Task: estimate the r2SCAN result for Au2ZrGe (P4/mmm).
Answer: bulk elastic modulus 133 GPa

Q: What does r2SCAN give for Fe6PdPt5 (Immm)?
A: The magnetic moment at the Pd site is 0.36 Bohr magnetons.

Q: What does r2SCAN give for InSn3 (P2_1/m)?
A: The R at λ = 450 nm is 82 %, the R at λ = 550 nm is 82 %, the R at λ = 633 nm is 82 % and the R at λ = 650 nm is 82 %.

Q: What does r²SCAN+rVV10 give for Ba2CaNpS6 (P2_1/c)?
A: The average Bader charge of Ba is 1.53 e, the average Bader charge of Ca is 1.50 e, the average Bader charge of Np is 2.03 e and the average Bader charge of S is -1.10 e.

Task: estimate the r²SCAN+rVV10 result for KRhHCl6 (P1).
Answer: hole effective mass at 14° from the a axis 3.9 m_0, hole effective mass at 11° from the b axis 6.8 m_0 and hole effective mass mh* at 2° from the (001) normal 30 m_0

Task: estimate the r2SCAN result for Ca3Pd3TlPb2 (Amm2).
Answer: ε2 at 3 eV excluding the intraband (Drude) term 7.5 and ε2 at 5 eV excluding the intraband (Drude) term 5.0

Task: estimate the r²SCAN+rVV10 result for C14H21BrO3 (P2_1).
Answer: Vzz(Br) 68.2 ×10²¹ V/m², quadrupole asymmetry parameter for bromine 0.09, unsigned quadrupole coupling constant (QCC) of Br 509 MHz and highest Br NQR frequency 255 MHz

Task: estimate the r2SCAN result for Hf2Ni2Ga (Cmmm).
Answer: ε′(633 nm) 0.62 and ε2 at 633 nm 15

Task: estimate the r2SCAN result for half-Heusler MnNiSb (F-43m).
Answer: shear modulus of elasticity 56.2 GPa, elastic modulus (E) 144 GPa, Poisson coefficient 0.28, mass per unit volume 7.65 g cm⁻³, bulk modulus 111 GPa and universal anisotropy index (5G_V/GR + KV/KR − 6) 0.04
In the lab, MnNiSb (F-43m) shows a density of 7530 kg/m³ (C1_b half-Heusler).

Task: estimate the r2SCAN result for HfPo (P6_3/mmc).
Answer: ε2 at 0.5 eV excluding the intraband (Drude) term 44, ε2 at 0.75 eV excluding the intraband (Drude) term 42, ε2 at 1 eV excluding the intraband (Drude) term 37, ε2 at 1.25 eV excluding the intraband (Drude) term 32, ε2 at 1.5 eV excluding the intraband (Drude) term 27 and ε2 at 2 eV excluding the intraband (Drude) term 23

Q: What does r2SCAN give for AgMnTe2 (R-3m)?
A: The V/N is 24.6 Å³ per atom.

Task: estimate the r²SCAN+rVV10 result for KCrAs2OSe6 (C2).
Answer: convex hull distance ΔE_hull 156 meV/atom, crystal binding energy relative to isolated atoms 3.29 eV/atom and mass per unit volume 4.15 g cm⁻³

Q: What does r2SCAN give for Ba5Bi2O10 (Cc)?
A: The E(VB) − E(VB−1) is 0.00 eV.

Task: estimate the r2SCAN result for Ra2PrBiO6 (R-3).
Answer: electron DOS effective mass 0.90 m_0, effective density of states for electrons at T = 300 K 2.1e+19 cm^-3, energy offset of the second conduction band from the first 3.58 eV, hole eff. mass 3.9 m_0, effective hole mass for density of states calculations 13 m_0 and NV (300 K) 1.1e+21 cm^-3

Task: estimate the r2SCAN result for Pd2PtCu (Cmcm).
Answer: net magnetization 0.16 μ_B/atom

Task: estimate the r2SCAN result for C15 LaOs2 (remark: elastically unstable).
Answer: elastic constant C11 179 GPa, elastic constant C12 200 GPa and elastic constant C44 7.9 GPa